D022 niobium trialuminide was studied in r2SCAN (remark: doubtful), where its room-temperature resistivity equals 21.8 μΩ cm.

Within PBEsol, 3C-silver (-1.5% biaxial strain in the (001) plane) is found to have a room-temperature resistivity of 1.6 μΩ cm. Experimentally, unstrained Ag (fcc, Fm-3m) has a resistivity of 1.6 μΩ cm (293 K).

Within PBEsol, hexagonal molybdenum phosphide (+3% biaxial strain in the (10-10) plane) is found to have a room-temperature resistivity of 12.8 μΩ cm.

γ-molybdenum monocarbide was studied in PBEsol, where its room-temperature resistivity equals 7.7 μΩ cm. When MoC (hexagonal) is measured, the resistivity is 50 μΩ cm.